DFT results

Compound	Symmetry	Case	measured	Theory	Remark	Result
(001)-oriented WAl12 surface	Im-3, #204	11.3-Å-thick slab	-	GGA-PBEsol	-	surface energy 1.35 J/m²
(110)-oriented fluorite-type Al2Cu surface	Fm-3m, #225	12.2-Å-thick slab	-	MACE-MPA-0 (machine-learned potential)	-	surface energy 1.13 J/m²
(001)-oriented α-MgH2 surface	-	4.5-Å-thick slab	-	PBEsol+D3(BJ)	doubtful: it includes the strain energy of another functional's geometry	surface energy 1.08 J/m²
Sr2ZrTiO6	Fm-3m, #225	-	-	r²SCAN	-	volume 13.0 Å³ per atom
PbCdSeTe	R3m, #160	-	-	r²SCAN	-	lattice constant a 4.330 Å; lattice constant c 21.21 Å
NaLiH8N6C6O8	P1, #1	-	-	PBE+D3(BJ)	-	density 1.878 g/cm³; mean distance to the nearest neighbour 1.215 Å; lattice constant a 3.481 Å; lattice constant b 9.088 Å; lattice constant c 9.088 Å; mean distance from Na to its 11 nearest neighbours 2.604 Å
(0001)-oriented α-quartz SiO2 surface	P3_121, #152	9.1-Å-thick slab	SiO2 (amorphous): ionisation energy 9.4 eV	GGA-PBE	-	ionization potential 8.48 eV
Ag6InSn	P4/mmm, #123	-	-	r2SCAN+SOC	-	density of states within about 0.4 eV of the Fermi level 0.293 states/eV per atom